Simulation summary

Within r²SCAN, TaWIrRh5 in Amm2 is found to have a formation energy of -0.48 eV per atom.

Co3Al2Si in No. 164 was studied in PET-OMat-S (machine-learned potential), where its formation energy equals -0.58 eV per atom.

MoCu in No. 51 was studied in HSE (remark: doubtful: it includes the strain energy of another functional's geometry), where its formation energy equals 0.35 eV per atom.

Within r²SCAN+SOC, Pd7Al in No. 2 (remark: doubtful: it includes the strain energy of another functional's geometry) is found to have a formation energy of -0.34 eV per atom.

Within GGA-PBEsol, CrRu2ZnN in No. 123 is found to have a formation energy of -0.07 eV per atom.

Within r²SCAN+rVV10, Ni2CuIn2 in P3m1 is found to have a formation energy of -0.06 eV per atom.

Within GGA-PBEsol, Zr3Cr2C2N3 in No. 107 is found to have a formation energy of -0.93 eV per atom.

Within r²SCAN, Zr2SbP in No. 194 is found to have a formation energy of -1.29 eV per atom.

SnGe2STe2 in P-3m1 was studied in HSE (remark: doubtful: it includes the strain energy of another functional's geometry), where its formation energy equals -0.08 eV per atom.

Within DFT-LDA, Ta2MoTe6 in No. 12 (remark: doubtful: it includes the strain energy of another functional's geometry) is found to have a formation energy of -0.31 eV per atom.

Within SCAN, LaSc3S6 in No. 44 (remark: doubtful: it includes the strain energy of another functional's geometry) is found to have a formation energy of -2.17 eV per atom.

Within N12, Ba3Ge2Si2 in No. 71 (remark: doubtful: it includes the strain energy of another functional's geometry) is found to have a formation energy of -0.42 eV per atom.

Sc2TiSbO6 in No. 146 was studied in GGA-PBEsol, where its formation energy equals -2.82 eV per atom.

NbV2P in No. 63 was studied in GGA-PBEsol, where its formation energy equals -0.77 eV per atom.

HfTiAsB in No. 186 was studied in r²SCAN, where its formation energy equals -0.87 eV per atom.

Within r²SCAN, KAg2AsO4 in No. 23 is found to have a formation energy of -1.17 eV per atom.